Computed values

LDA predicts that substitutional Bi on the Te site (BiTe) in Hf3S5Te [P3m1] (1 in 4) (remark: doubtful) has a density of states within about 0.4 eV of the Fermi level of 0.237 states/eV per atom.
WC predicts that substitutional In on the Pd site (InPd) (site 4 of 4) in Pd9CuBi2 [P4/mmm] (1 in 18) has a density of states within about 0.4 eV of the Fermi level of 0.433 states/eV per atom.
r²SCAN predicts that a neutral Si vacancy (site 3 of 3) in WTiSi3C5 [P3m1] (40-atom cell) has a density of states within about 0.4 eV of the Fermi level of 0.268 states/eV per atom.
r2SCAN+D3(BJ) predicts that substitutional Se on the S site (SeS) (4-fold site) in MgTi4S8 [R-3m] (3.12% Se) has a density of states within about 0.4 eV of the Fermi level of 0.458 states/eV per atom.
HSE12s gives Cr3C [Pnma] a density of states within about 0.4 eV of the Fermi level of 0.508 states/eV per atom.
GGA-PBEsol predicts that a neutral Mo-on-Sn antisite (3-fold site) in MoSn3S4Te4 [Cm] (24-atom cell) has a density of states within about 0.4 eV of the Fermi level of 0.491 states/eV per atom.
HSE predicts that substitutional Mn on the W site (MnW) (next to 6 Mo and 2 W) in W2Mo [C2/m] (1 in 16) has a density of states within about 0.4 eV of the Fermi level of 0.364 states/eV per atom, a spin polarisation near the Fermi level of 1.41 %, a net spin moment of the cell of 2.66 μB and a largest spin moment on one atom of 3.903 μB.
r2SCAN+D3(BJ) gives a neutral Sr vacancy (next to 3 Ca and 9 Sr) in Sr3Ca5 [R-3m] (32-atom cell) a density of states within about 0.4 eV of the Fermi level of 1.120 states/eV per atom.